Within rev-vdW-DF2, CH2CH2OH adsorbed on the (111) face of rhodium already covered with 1.9 cyclopentadienyl ligands per square nanometer (slab cell with a surface area of 1.57 nm²) is found to have a shortest adsorbate-to-substrate C–Rh bond distance of 2.09 Å, a shortest adsorbate-to-substrate O–Rh bond distance of 2.29 Å, a longest C-H bond length in the adsorbate of 1.11 Å, a C-C bond length of the adsorbed species of 1.51 Å, a C–O bond distance in the adsorbate of 1.46 Å and an O–H bond distance in the adsorbate of 0.98 Å.